crystal, method, remark, result
HfSi in contact with InGaP2(110), r²SCAN, -, interface energy per unit area 1.23 J m-2
Ti3Ge(101)/InF3(01-12) interface, r2SCAN+rVV10, -, minimum distance across the interface d_min 1.89 Å; interface dipole -1.74 eV
"crystalline Ta3HfN4 gate on a-ZrO2, interfacial oxygen 4.5 nm⁻²", r²SCAN, a learned potential made the glass, workfunction of the detached gate metal 6.081 eV
TaP(001) contact to Ba3As14(010), r2SCAN+rVV10 with HSE06 band edges, this method failed a lab check: a barrier's change between two metals on one substrate, n-type Schottky barrier 1.28 eV; p-type Schottky barrier 0.48 eV